Calculated properties

Crystal, Space group, System, Theory, Remark, Result
Cu(110) (clean surface), -, "N atom (in H3N2; bonded to 2 H and N, and to Cu of the surface) of the adsorbed product of the step N2H4 → NHNH2* + H* (N2H4 dissociates at a bond to H), coverage 0.93 per nm²", r²SCAN ΔSCF on r²SCAN+rVV10 geometries, not checked against measurements; the product may have lower forms, "vacuum-referenced N 1s binding-energy shift (work function of the adsorbate-free surface added) vs. gas-phase N₂H₄ (N bonded to 2 H and N) -1.17 eV; initial-state term of ΔE_B(N 1s) relative to N bonded to 2 H and N in gaseous N₂H₄ (adsorbate-free work function φ added to the surface E_B) 2.36 eV; final-state term of the N 1s CLS (ref. N bound to 2 H and N in N₂H₄ gas, adsorbate-free surface WF added) -3.53 eV"
adsorbate-free β-Si₃N₄(0001), -, "N atom (bonded to 2 C and Si) of intact adsorbed SiH3(NiPr2), coverage 0.67 per nm²", PBEsol ΔSCF on r²SCAN+rVV10 geometries, "not checked against measurements; the surface is metastable, as it has a lower form; at best metastable, as a reacted form is lower", "N 1s photoelectron binding-energy shift ΔE_b, taking N bonded to 2 C and Si in gaseous SiH₃(NiPr₂) as zero 1.14 eV"
am-InGaZnO₄ with a surface OH concentration of 6.9 per nm², -, "N atom (bonded to 2 C and In, and to Ga of the surface; one of 2 alike) of intact adsorbed In(NMe2)3, coverage 0.86 per nm²", HSE06 ΔSCF on r²SCAN+rVV10 geometries, "not checked against measurements; one small patch, and a learned potential made the glass; the surface is metastable, as it has a lower form", core-level N 1s binding-energy shift (relative to N bonded to 2 C and In in gaseous In(NMe2)3) 0.75 eV
hexagonal La₂O₃, -, "Ge replacing La next to N replacing O, charge +2, on the O site with 4 La at 2.37 to 2.45 Å, atom: N with 1 O at 1.52 Å, 1 Ge at 1.86 Å and 2 La at 2.59 to 2.60 Å, part of the defect", r²SCAN ΔSCF, such values missed their lab check, "N 1s BE shift referenced to the nitrogen-on-oxygen defect with charge -1 3.85 eV; N 1s BE shift due to initial-state effects, relative to the N-on-O defect at q = -1 3.32 eV; final-state relaxation contribution to the N 1s BE shift (reference: N on the O sublattice at charge -1) 0.53 eV"
wurtzite AlN, P63mc, "Hf on Al's site next to Y on Al's site, charge +1, atom: N with 2 Al at 1.88 Å, 1 Hf at 2.02 Å and 1 Y at 2.19 Å, 2.0 Å from the defect", r²SCAN ΔSCF, such values missed their lab check, N 1s core-level shift relative to the perfect crystal 0.30 eV; initial-state contribution to the N 1s core-level shift relative to the perfect crystal 0.60 eV; final-state relaxation contribution to the N 1s BE shift from the perfect-lattice value -0.30 eV
epitaxial Al₀.₂₅Ga₀.₇₅N constrained to the in-plane lattice of its GaN(0001) substrate, -, N atom (bonded to 4 Ga at 1.91 to 1.97 Å; 2.4 Å from the defect's centre; 0.9 Å into the Al0.25Ga0.75N from the interface at the Ga face (0001) of GaN) at interstitial H (charge -1; 2.3 Å into the Al0.25Ga0.75N from the interface at the Ga face (0001) of GaN) in a stack, r²SCAN ΔSCF on HSE06 geometries, atoms' shifts narrowly missed their lab check; one small model of the interface; the alloy is an ordered stand-in, change in the same atom's N 1s binding energy on introducing the defect -0.73 eV
pristine (1̄11) facet of m-HfO₂, -, "N atom (in C2H6N; bonded to 2 C, and to Hf of the surface) of the adsorbed product of the step Zr(NMe2)4 → Zr(NMe2)3* + NMe2*, coverage 0.76 per nm²", HSE06 ΔSCF on r²SCAN+rVV10 geometries, not checked against measurements; the product may have lower forms, N 1s CLS (reference: N coordinated to 2 C and 1 Zr in a free Zr(NMe2)4 molecule) -0.80 eV
bare Rh(111), -, "N atom (bonded to 2 C and Al, and to Rh of the surface; one of 3 alike) of intact adsorbed Al(NMe2)3, coverage 1.01 per nm²", PBEsol ΔSCF on r²SCAN+rVV10 geometries, not checked against measurements, "core-level N 1s binding-energy shift (relative to N bonded to 2 C and Al in gaseous Al(NMe2)3, after adding the adsorbate-free surface's work function) 0.42 eV"
wurtzite GaN, -, "Be replacing Ga next to P replacing N, charge +1, atom: N with 1 Be at 1.73 Å, 1 P at 1.89 Å and 2 Ga at 2.04 to 2.05 Å, 1.7 Å from the defect", HSE06 ΔSCF on r²SCAN geometries, such values missed their lab check, N 1s core-level shift relative to the perfect crystal 1.12 eV
(0001)-oriented crystalline SiO₂ (α-quartz) with 9.7 geminal surface hydroxyls per nm², -, "N atom (in C11H25HfN3; bonded to H, 2 C and Hf; donating an H bond to O; N-C 1.47 to 1.48 Å, N-Hf 2.39 Å) of reacted HfCp(NMe2)3 (turned into C11H25HfN3 (with H2 from the slab, on O)), coverage 0.70 per nm²", HSE06 ΔSCF on r²SCAN+rVV10 geometries, not checked against measurements; other products may be lower, "N 1s core-level shift (CLS) vs. N bonded to 2 C and Hf in gas-phase CpHf(NMe2)3, averaged over 3 such atoms 3.35 eV"
gaseous nitric acid (HNO3), -, "N atom (bonded to 3 O), isolated molecule", all-electron r²SCAN ΔSCF on r²SCAN+rVV10 geometries, -, ΔBE(N 1s) vs. gas-phase NH₃ (reference N bonded to 3 H) 8.83 eV
hydroxylated alpha-phase Al₂O₃ (0001) with 15.3 × 10¹⁴ bridging OH groups per cm², -, "N atom (in a molecule with no bond to the surface; bonded to H and 2 Si; donating an H bond to O) of intact adsorbed SiMe3(NHSiMe3), coverage 0.73 per nm²", r²SCAN ΔSCF on r²SCAN+rVV10 geometries, not checked against measurements, N 1s binding energy shift referenced to N bonded to H and 2 Si in gaseous SiMe3(NHSiMe3) -1.13 eV; initial-state part of the N 1s shift (relative to N bonded to H and 2 Si in gaseous SiMe3(NHSiMe3)) -0.23 eV; final-state (screening) part of the N 1s shift (relative to N bonded to H and 2 Si in gaseous SiMe3(NHSiMe3)) -0.90 eV
SiO₂/GaN stack with interfaces on the polar GaN faces, -, N atom (bonded to 4 Ga at 1.93 to 1.97 Å; 3.9 Å from the defect's centre; 1.4 Å into the GaN from the interface at the Ga face (0001) of GaN) at an O vacancy with added 2 F (charge 0; 0.9 Å into the amorphous SiO2 from the interface at the Ga face (0001) of GaN) in a stack, PBEsol ΔSCF on HSE06 geometries, atoms' shifts narrowly missed their lab check; one small model of the interface, change in the same atom's N 1s binding energy on introducing the defect -0.27 eV; initial-state contribution to the N 1s core-level shift relative to the same atom without the defect -0.45 eV; final-state (screening) contribution to the N 1s binding energy shift relative to the same atom in the defect-free structure 0.18 eV
Si₃N₄/GaN stack with interfaces on the polar GaN faces, -, N atom (bonded to 2 Si at 1.73 Å and 1 Ga at 1.94 Å; 2.6 Å from the defect's centre; 1.2 Å into the amorphous Si3N4 from the interface at the Ga face (0001) of GaN) at an N vacancy (charge 0; spin moment 1 μB; 3.4 Å into the amorphous Si3N4 from the interface at the Ga face (0001) of GaN) in a stack, PBEsol ΔSCF on HSE06 geometries, atoms' shifts narrowly missed their lab check; one small model of the interface; the mean of any spin-split line, change in the same atom's N 1s binding energy on introducing the defect 0.15 eV
pristine TiN(100), -, "N atom (in C4H12NSi; bonded to 2 C and Si, and to Ti of the surface) of the adsorbed product of the step SiH2(NEt2)2 → SiH2(NEt2)* + NEt2*, coverage 0.86 per nm²", r²SCAN ΔSCF on r²SCAN+rVV10 geometries, not checked against measurements; the program warned about the relaxation's electronic state; the product may have lower forms; the hole is probably overscreened in this small cell, "core-level N 1s binding-energy shift (relative to N bonded to 2 C and Si in gaseous SiH2(NEt2)2, after adding the adsorbate-free surface's work function) -0.79 eV; final-state (screening) part of the N 1s shift (relative to N bonded to 2 C and Si in gaseous SiH2(NEt2)2, after adding the adsorbate-free surface's work function) -1.95 eV"
TiN(001)/amorphous Al₂O₃/TiN(001), -, N atom (bonded to 1 H at 1.04 Å and 3 Ti at 2.14 to 2.16 Å; bonded to the added H; 4.2 Å into the electrode from the electrode's other outer plane) at interstitial H (3.6 Å into the electrode from the electrode's outer plane) in a stack, r²SCAN ΔSCF, "atoms' shifts narrowly missed their lab check; one small model of the interface; the stack has a lower, rebuilt form", change in the same atom's N 1s binding energy on introducing the defect 0.87 eV
hydroxyl-covered monoclinic ZrO₂(1̄11) with a bridging OH density of 4.5 × 10¹⁴ cm⁻², -, "N atom (bonded to 3 C; one of 2 alike) of intact adsorbed 1,3-dimethylimidazol-2-ylidene, coverage 0.75 per nm²", HSE06 ΔSCF on r²SCAN+rVV10 geometries, not checked against measurements; a bond of the surface opens, "N 1s BE shift referenced to N bonded to 3 C in the free 1,3-dimethylimidazol-2-ylidene molecule 0.01 eV"
"bare (100) face of diamond, reconstructed 2×1 with symmetric dimers", -, "N atom (in C8H23HfN4; bonded to 2 C and Hf, and to C of the surface) of reacted Hf(NMe2)4 (split into C8H23HfN4 (on C) and H (on C)), coverage 0.99 per nm²", HSE06 ΔSCF on r²SCAN+rVV10 geometries, not checked against measurements; other products may be lower, shift of the nitrogen 1s binding energy from that of nitrogen bonded to 2 C and one Hf in tetrakis(dimethylamino)hafnium vapour 1.89 eV
cubic Y₂O₃, No. 206, "Al replacing Y next to N replacing O, charge +3, on the Y site with 6 O at 2.25 to 2.33 Å, atom: N with 2 O at 1.48 to 1.51 Å, 1 Al at 1.91 Å and 2 Y at 2.65 to 2.88 Å, part of the defect", HSE06 ΔSCF on r²SCAN geometries, such values missed their lab check, N 1s BE shift referenced to the nitrogen-on-oxygen defect with charge -1 7.72 eV
Si(100)-(2×1):F with F–Si–Si–F dimers, -, "N atom (in C6H16NSi; bonded to 2 C and Si) of reacted SiH3(NiPr2) (split into C6H16FNSi (with F from the slab, with no bond to the surface) and H (on Si)), coverage 0.85 per nm²", r²SCAN ΔSCF on r²SCAN+rVV10 geometries, not checked against measurements; other products may be lower, "N 1s photoelectron binding-energy shift ΔE_b, taking N bonded to 2 C and Si in gaseous SiH₃(NiPr₂) as zero 0.14 eV; initial-state part of the N 1s binding-energy shift relative to N bonded to 2 C and Si in gas-phase SiH₃(NiPr₂) 1.20 eV; ΔE_FS(N 1s) vs. N(2 C, Si) in SiH₃(NiPr₂)(g) -1.06 eV"
(0001) GaN capped with HfO₂, -, N atom (bonded to 3 Ga at 1.85 to 1.86 Å; 0.0 Å from the defect's centre; 1.1 Å into the GaN from the interface at the N face (000-1) of GaN) at an N dangling bond (backed by three Ga) (charge -1; 1.1 Å into the GaN from the interface at the N face (000-1) of GaN) in a stack, HSE06 ΔSCF, atoms' shifts narrowly missed their lab check; one small model of the interface, N 1s binding energy shift referenced to the average in the interior of defect-free GaN -1.79 eV
bare Mo(110), -, "N atom (bonded to 2 C and Al, and to Mo of the surface; one of 3 alike) of intact adsorbed Al(NMe2)3, coverage 0.89 per nm²", PBEsol ΔSCF on r²SCAN+rVV10 geometries, not checked against measurements, "core-level N 1s binding-energy shift (relative to N bonded to 2 C and Al in gaseous Al(NMe2)3, after adding the adsorbate-free surface's work function) 0.09 eV"
Ru(0001) with 1 ML of H in fcc sites, -, "N atom (bonded to 2 C and Si; N-C 1.46 to 1.47 Å, N-Si 1.72 Å) of intact adsorbed SiH2(NEt2)2, coverage 0.63 per nm²", r²SCAN ΔSCF on r²SCAN+rVV10 geometries, "not checked against measurements; at best metastable, as a reacted form is lower", "core-level N 1s binding-energy shift (relative to N bonded to 2 C and Si in gaseous SiH2(NEt2)2, after adding the adsorbate-free surface's work function) -0.50 eV; initial-state part of the N 1s shift (relative to N bonded to 2 C and Si in gaseous SiH2(NEt2)2, after adding the adsorbate-free surface's work function) 1.35 eV; final-state (screening) part of the N 1s shift (relative to N bonded to 2 C and Si in gaseous SiH2(NEt2)2, after adding the adsorbate-free surface's work function) -1.85 eV"
h-BN, No. 194, "Be replacing B next to a N-on-B antisite defect, at the measured lattice, charge -1, atom: N with 2 B at 1.40 Å and 1 Be at 1.54 Å, 1.5 Å from the defect", PBEsol ΔSCF on r²SCAN geometries, such values missed their lab check, N 1s core-level shift relative to the perfect crystal -2.37 eV
Si3N4 on the polar faces of Al0.25Ga0.75N, -, N atom (bonded to 3 Si at 1.70 to 1.86 Å; 1.9 Å from the defect's centre; 3.6 Å into the amorphous Si3N4 from the interface at the N face (000-1) of Al0.25Ga0.75N) at a Si dangling bond (backed by three N) (charge -1; 5.2 Å into the amorphous Si3N4 from the interface at the N face (000-1) of Al0.25Ga0.75N) in a stack, HSE06 ΔSCF, atoms' shifts narrowly missed their lab check; one small model of the interface; includes this model's interface dipole, N 1s binding energy shift referenced to the average in the interior of defect-free Al₀.₂₅Ga₀.₇₅N -1.32 eV
bare Co(0001), -, "N atom (bonded to N, and to Co of the surface) of intact adsorbed N2, coverage 1.19 per nm²", RPBE ΔSCF on r²SCAN+rVV10 geometries, not checked against measurements, "N 1s XPS BE shift (ref. N bonded to N in N₂ gas, adsorbate-free surface WF added) -4.84 eV"
clean (101) face of TiO₂ in the anatase structure, -, "N atom (bonded to 2 H and N; donating 2 H bonds to O) of intact adsorbed N2H4, coverage 0.86 per nm²", PBEsol ΔSCF on r²SCAN+rVV10 geometries, not checked against measurements, N 1s core-level shift with respect to N bound to 2 H and another N in gaseous N₂H₄ -0.97 eV
"clean (010)-oriented NiSi surface (Pnma convention, b shorter than a and c)", -, "N atom (bonded to 2 C and Zr; one of 2 alike) of intact adsorbed Zr(NMe2)4, coverage 0.44 per nm²", PBEsol ΔSCF on r²SCAN+rVV10 geometries, "not checked against measurements; the thin slab distorts; the surface is metastable, as it has a lower form; partly dissociated, with a bond stretched by over 18%", "N 1s BE shift (adsorbate-free surface WF added, ref. N bonded to 2 C and Zr in TDMAZ gas) -0.12 eV"
4H-SiC, No. 186, "Ti replacing Si next to a N interstitial, 4H polytype, charge -1, on the Si site with 4 C at 1.88 to 1.89 Å and the C site with 4 Si at 1.88 to 1.90 Å, atom: N with 1 C at 1.38 Å, 1 Si at 1.63 Å and 1 Ti at 1.83 Å, part of the defect", r²SCAN ΔSCF, such values missed their lab check, "N 1s BE shift referenced to the nitrogen-on-carbon defect with charge +1 -3.26 eV; N 1s BE shift due to initial-state effects, relative to the N-on-C defect at q = +1 -3.31 eV; final-state relaxation contribution to the N 1s BE shift (reference: N on the C sublattice at charge +1) 0.05 eV"
alpha-quartz GeO₂, -, "N replacing O next to N replacing O, charge 0, atom: N with 1 N at 1.50 Å and 2 Ge at 1.85 to 1.86 Å, part of the defect", HSE06 ΔSCF on r²SCAN geometries, such values missed their lab check, N 1s BE shift referenced to the nitrogen-on-oxygen defect with charge -1 3.70 eV
W(110)-(2×1) with 0.5 ML of O in threefold hollow sites, -, "N atom (in H3N2; bonded to 2 H and N, and to W of the surface) of the adsorbed product of the step N2H4 → NHNH2* + H* (N2H4 dissociates at a bond to H), coverage 0.88 per nm²", PBEsol ΔSCF on r²SCAN+rVV10 geometries, not checked against measurements; the product may have lower forms, vacuum-referenced N 1s binding-energy shift (work function of the adsorbate-free surface added) vs. gas-phase N₂H₄ (N bonded to 2 H and N) -0.02 eV
bare Al(111), -, "N atom (bonded to 2 C and Zr; one of 2 alike) of intact adsorbed Zr(NMe2)4, coverage 0.91 per nm²", PBEsol ΔSCF on r²SCAN+rVV10 geometries, "not checked against measurements; the hole is probably overscreened in this small cell; a charge-transfer final state, so the main line may lie higher", "N 1s BE shift (adsorbate-free surface WF added, ref. N bonded to 2 C and Zr in TDMAZ gas) -0.30 eV"